DFT results

| formula | symmetry | system | functional | remark | result |
|---|---|---|---|---|---|
| Ba5Pd2H3 (barium palladium hydride) | C2/m | (110) slab | DFT-r2SCAN | - | surface energy 0.35 J/m² |
| TiN: the TiN(001) surface with 1 N, 1 Si and 1 Ti added, structure e8bf46 | - | - | Our DFT code (PBEsol) | - | E − E_initial 0.49 eV |
| CsCu2AuS2 (cesium copper gold sulfide) | C2/m | - | DFT-HSE06 | - | theoretical energy band gap 2.31 eV |
| AgCu2PS4 | Pmn21 | - | DFT-r2SCAN | - | average volume per atom 18.5 Å³/atom |
| Pb2LaO3I | P21/m | (001) slab | HSE06, with the vacuum from r²SCAN+rVV10 | - | HSE06 ionization potential of the most stable surface 4.51 eV; E_vac − EC (HSE06) 1.61 eV |
| Cs2PdCl4 | I4/mmm | compare: mixture | BEEF-vdW | relaxed again to a volume 12% larger than its try's | E_f (BEEF-vdW) -1.556 eV/atom; Bayesian error estimate for the energy of formation (BEEF-vdW) 0.136 eV/atom; spread of ΔE = E − E(competing-phase mixture) 64 meV/atom; share of ensemble functionals that energetically favor it over the mixture of competing phases 86 % |
| Na6AuSc5O12 (sodium gold scandium oxide) | P-1 | - | DFT-r2SCAN | - | crystallographic density Dx 4.35 g/cm^3; E_hull (compound itself excluded from the hull) 44 meV/atom |
| half-Heusler MgNiBi | F-43m | - | DFT-r2SCAN | - | formation enthalpy -0.21 eV/atom |
| H\|Ge2Si1Ge3\|H at −2.5% strain with 15×10¹² electrons per cm² | - | - | DFT-r2SCAN | - | band gap change due to the Stark effect -115 meV |
| Ba3PbNd8Pd4O20 | I4/m | no spin | DFT-r2SCAN | - | crystallographic density Dx 7.77 g/cm^3 |
| intermetallic NbSn3 | Cmce | - | r²SCAN+rVV10 | - | net spin moment 0.00 μB/atom |
| sulvanite-type Cu3TaSe4 | P-43m | - | the study of doping limits (r²SCAN, against HSE06's band edges) | - | p-type pinning level E_pin − E_VBM -0.52 eV; n-type pinning energy below the CBM 0.72 eV |
| SrBeSi (strontium beryllium silicide) | P63/mmc | - | DFT-PBE | - | formation enthalpy -0.27 eV/atom |
| NdNiSb2 (neodymium nickel antimonide) | P4/nmm | - | DFT-r2SCAN | - | crystallographic density Dx 7.85 g/cm^3; E_hull (compound itself excluded from the hull) 45 meV/atom; DOS at the Fermi level 0.59 per eV per atom |
| CsSi2(NH)(NH2)N2 | P21 | (001) slab | r²SCAN+rVV10 | - | IP 1.88 eV |
| PdHfF6 (palladium hafnium fluoride) | R-3 | - | r²SCAN+rVV10 | - | maximum atomic magnetic moment μ_max 1.46 μB; magnetization 0.00 T; energy of the lowest non-ferromagnetic order relative to the ferromagnetic state -5 meV per magnetic atom |
| Zr6Au2O (zirconium gold oxide) | Fm-3m | - | DFT-r2SCAN | the magnetic order is undecided | maximum atomic magnetic moment μ_max 0.12 μB; magnetization 0.13 T; absolute value of the spin polarization at EF 9 %; energy of the lowest non-ferromagnetic order relative to the ferromagnetic state 3 meV per magnetic atom |
| K2BaTe2 (potassium barium telluride) | Pnma | (110) slab | r²SCAN+rVV10 | - | surface energy 0.30 J/m² |
| LaPoI | P21/c | - | DFT-r2SCAN | - | formation enthalpy -1.64 eV/atom |
| Sr-O defect in GaN | - | - | HSE06 multiphonon capture (equal parabolas, linear coupling) plus radiative capture | - | log₁₀ Cp -6.27 cm³/s |
| doped AlGaAs2 layer (d = 1 µm, N = 1·10¹⁵ cm⁻³) | - | - | VASP (PBE) | - | breakdown voltage 33.0 V; log₁₀ J_tun at breakdown -9.02 A/cm²; field at which the hole ionization coefficient β equals 10⁴ cm⁻¹ 0.347 MV/cm |
| GaAs, doped with 10^17 cm⁻³ Mg and 10^15 cm⁻³ O, grown at 400 °C with anion share 0 | - | - | VASP (PBEsol) | an upper limit | log10 of the compensating charge concentration in cm⁻³ 12; decimal logarithm of the solubility in atoms per cubic centimetre 10.00 |
| intermetallic AcRh | Fm-3m | (100) slab | r²SCAN+rVV10 | - | surface energy 0.95 J/m² |
| ZnSe, doped with 10^18 cm⁻³ N, grown at 800 °C with anion share 0 and 10^0 bar of hydrogen, annealed at 600 °C | - | - | VASP (PBEsol) | - | log₁₀(p/cm⁻³) 17.76; acceptor energy level 0.0820 eV; supersaturation expressed as a chemical potential difference -0.280 eV |
| LaPt2Si2 (lanthanum platinum silicide) | P4/nmm | - | DFT-r2SCAN | - | formation enthalpy -1.19 eV/atom |
| SiC (polytype 4H, dopant Al, dopant concentration 10^20.05/cm³, growth temp. 2100 °C, anion share 0.7) | - | - | VASP (PBEsol) | - | log₁₀(p/cm⁻³) 19.48; acceptor energy level 0.160 eV; supersaturation expressed as a chemical potential difference -0.526 eV |
| LiRhIrSi2 | P4/nmm | - | DFT-r2SCAN | - | net spin moment 0.00 μB/atom |
| tetragonal SrTiO3 | I4/mcm | - | DFT-r2SCAN | - | EST(h⁺) 0.17 eV; energy of the self-trapped hole level above the valence band maximum 0.94 eV |
| BaNb2O3(PO4)2 | R-3c | - | DFT-r2SCAN | - | formation enthalpy -2.87 eV/atom |
| intermetallic ReMn2Os5 | Amm2 | - | DFT-r2SCAN | - | formation enthalpy 0.02 eV/atom |
| KSrBiF6 (potassium strontium bismuth fluoride) | Cmcm | - | DFT-r2SCAN | - | net spin moment 0.00 μB/atom |
| intermetallic La2Pt2In | P4/mbm | - | DFT-r2SCAN | - | average volume per atom 24.8 Å³/atom |